Simulation summary

Formula; Space group; Case; Theory; Remark; Result
GaAs; F-43m; O_i at the As-terminated core of the 90° Shockley partial, Burgers vector 1/6⟨112⟩, line along ⟨110⟩, glide plane (111), core structure: glide set, with the double-period reconstruction, one defect per 16.0 Å of line; HSE06 on r²SCAN geometries; not checked against measurements; "equilibrium charge state q at the dislocation core for E_F = E_VBM + E_g/2 0.00 e; thermodynamically stable defect charge state in bulk, midgap Fermi level 0.00 e; Fermi level above the bulk VBM at which the defect at the core changes between charge states 0 and -2 0.75 eV; Fermi level above the bulk VBM at which the defect at the core changes between charge states -2 and -3 1.02 eV; Fermi level above the bulk VBM at which the defect in the bulk changes between charge states 0 and -2 1.26 eV"
an extra Ga atom in amorphous Zn2SiO4; -; Fermi level at mid-gap; HSE06 on r²SCAN geometries; "not checked against measurements; a learned potential made the glass"; thermodynamically stable charge state 3 e
Na atom dissolved interstitially in amorphous Sc2O3; -; E_F halfway between the valence and conduction band edges; r²SCAN+rVV10 on r²SCAN geometries; "not checked against measurements; a learned potential made the glass"; thermodynamically stable charge state 1 e
Si; Fd-3m; V interstitial at the perfect screw (0°) dislocation, Burgers vector 1/2⟨110⟩, line along ⟨110⟩, core structure: glide set, reconstructed with a double period, one defect per 15.4 Å of line; HSE06 on r²SCAN geometries; not checked against measurements; "equilibrium charge state q at the dislocation core for E_F = E_VBM + E_g/2 1 e; thermodynamically stable defect charge state in bulk, midgap Fermi level 1 e; Fermi level above the bulk VBM at which the defect at the core changes between charge states +1 and 0 0.67 eV; Fermi level above the bulk VBM at which the defect in the bulk changes between charge states +2 and +1 0.44 eV; Fermi level above the bulk VBM at which the defect in the bulk changes between charge states +1 and 0 1.00 eV"